| Formula | Space group | Case | Functional | Remark | Result | measured |
|---|---|---|---|---|---|---|
| N2 Si1 Sr1 | P2_1/c | - | r²SCAN | - | shear modulus G 39 GPa; modulus of elasticity in tension 104 GPa | - |
| F2 Nb1 O4 Ta1 | Pmmn | - | r2SCAN+rVV10 | - | calculated E_g (direct) 2.92 eV | - |
| Ba2RhTaO6 | Fm-3m | (100) surface | r²SCAN | - | ΔE_ads of undissociated CH4 at the r²SCAN level -0.25 eV | - |
| Mn1 Ni27 O28 | C2/m | - | r2SCANh | the magnetic order is undecided | maximum local moment m_max 4.16 Bohr magnetons; saturation magnetic polarisation J_s 0.07 T; energy change from FM to the most stable non-FM ordering -118 meV per magnetic atom | - |
| Ca2 O8 Si3(100) surface | P2_1/c | - | r²SCAN | - | specific surface energy 0.8 J/m^2 | - |
| Cu1 S2 Y1(101) surface | Pnma | - | r2SCAN+rVV10 | - | ionization energy 5.0 eV | - |
| Ba3 F11 Ta1 | Cmc2_1 | - | HSE06 | - | calculated VBM–CBM gap 6.9 eV | - |
| InP4O11 | P-1 | - | r2SCAN+rVV10 | - | density 3.33 g/cc; decomposition energy ΔE_d (compound minus competing phases) 94 meV atom⁻¹; cohesive energy E_c 5.14 eV atom⁻¹ | - |
| CuZn2AlTe4 | I-42m | - | r2SCAN+rVV10 | - | V/N 28 Å^3/atom | - |
| Al9 Mg2 Nb2 Sc2 Zr4 | P-6m2 | - | r²SCAN | - | ΔE_f -0.4 eV atom⁻¹ | - |
| YPd5Bi2 | I4/mmm | face: (0 0 1) | r²SCAN | - | average surface energy of the equilibrium crystal shape 0.35 J/m^2; percentage area of the main crystallographic form in the equilibrium habit 78 %; Wulff shape flatness 6.89; elongation of the Wulff polyhedron 1; Wulff shape sphericity Ψ 0.54; E_f of a 5 nm nanoparticle -0.432 eV atom⁻¹ | - |
| MnTiV4O14 | R-3 | - | r2SCAN+U | - | shear modulus G 38 GPa; modulus of elasticity in tension 80 GPa | - |
| Ge1 S4 Sc2 | P2_1/m | - | r2SCAN+rVV10 | - | net magnetization 0.0 μB per atom | - |
| Cs3 O5 Ta1 | Cm | - | r²SCAN | - | density 5.21 g/cc; decomposition energy ΔE_d (compound minus competing phases) 68 meV atom⁻¹; cohesive energy E_c 4.81 eV atom⁻¹ | - |
| As1 N50 Ta29(031) surface | Amm2 | - | r²SCAN | - | specific surface energy 1.6 J/m^2 | - |
| Tc6Ni3Pd5 | P-6 | neutral Ni vacancy, Ni-rich | r²SCAN | - | formation enthalpy 1.6 eV | - |
| Bi7 Gd1 Ge7 Mn1 Te20(11-2) surface | Cm | - | r2SCAN+rVV10 | - | specific surface energy 0.4 J/m^2 | - |
| HfGeO4 | P1 | - | r²SCAN | - | density 8.40 g/cc; decomposition energy ΔE_d (compound minus competing phases) 39 meV atom⁻¹; cohesive energy E_c 6.39 eV atom⁻¹ | - |
| indium phosphate (InPO4) | P2_1/c | - | r2SCAN+rVV10 | - | density 4.60 g/cc; decomposition energy ΔE_d (compound minus competing phases) 72 meV atom⁻¹; cohesive energy E_c 5.14 eV atom⁻¹ | InPO4 (Cmcm): density = 4.9 g/cm³ |
| Zr3Si3TeSe2 | Pmmn | - | r2SCAN+rVV10 | - | average surface energy of the equilibrium crystal shape 0.61 J/m^2; percentage area of the main crystallographic form in the equilibrium habit 71 %; Wulff shape flatness 5.17; elongation of the Wulff polyhedron 1.06; Wulff shape sphericity Ψ 0.60; E_f of a 5 nm nanoparticle -0.963 eV atom⁻¹ | - |
| Ge1 O4 Ti1 | P2/c | - | r²SCAN | - | mean linear thermal expansion coefficient at 300 K within the full quasi-harmonic approximation (r2SCAN) 6.3 10⁻⁶/K; degree of cancellation of the positive thermal expansivity contribution by negative-γ phonon modes at T = 300 K (r2SCAN meta-GGA) 0.00 % | - |
| As16 Ca7 Mn16 Zn1 | P3m1 | - | r²SCAN | - | calculated VBM–CBM gap 0.0 eV | - |
| Ag2 La1 Mg10 | Fmmm | - | r²SCAN | - | density 3.37 g/cc; decomposition energy ΔE_d (compound minus competing phases) 9 meV atom⁻¹; cohesive energy E_c 2.19 eV atom⁻¹; total DOS at the Fermi energy 0.49 per eV per atom | - |
| Nb1 S1 Ta1 | P4/nmm | - | vdW-DF3-opt2 | - | net magnetization 0.0 μB per atom | - |